We ran HSE06 on r2SCAN geometries on a Ga atom (bonded to 4 O; 3.88 Å from the defect) at an O vacancy (charge +2; the missing O was bonded to 2 Ga and 1 Zn; nearest metals Zn at 1.7 Å, Ga at 2.2 Å, Ga at 2.6 Å, Ga at 3.1 Å and Zn at 3.1 Å) in amorphous oxide of Ga and Zn in the atomic ratio 2:1 (remark: such values missed their lab check; a learned potential made the glass; includes a lasting rearrangement of the glass) and found that its ⁷¹Ga quadrupolar coupling constant C_Q is -5.2 MHz.